First-principles data

r2SCAN+rVV10 predicts that Ag(001) deposited on Ti-terminated 211 MAX-structured Ti2SnC(0001) has a W_sep of 3.36 J m-2, an effective work of adhesion min(W_sep, 2γ_metal) of 2.59 J m-2, a contact angle (CA) of 0 ° and an interfacial distance of 2.32 angstrom.
r2SCAN+rVV10 predicts that cubic ZnSe(100) on defect chalcopyrite ZnAl2Se4(100) has a W_sep of 1.68 J m-2, a shortest nearest-neighbour distance across the interface of 2.34 angstrom and an interfacial dipole of 0.391 eV.
r2SCAN+rVV10 predicts that bcc Li(100) on tetragonal Nb3Si(100) has a W_sep of 1.99 J m-2, a shortest nearest-neighbour distance across the interface of 2.43 angstrom and a contact potential difference Φ(Li) − Φ(Nb3Si) of -0.568 eV.
r2SCAN+rVV10 gives B2 ErMg(100) on orthorhombic Co2Si(001), lattice match 3 a W_sep of 4.26 J m-2, a shortest nearest-neighbour distance across the interface of 2.59 angstrom and a contact potential difference Φ(ErMg) − Φ(Co2Si) of -1.68 eV.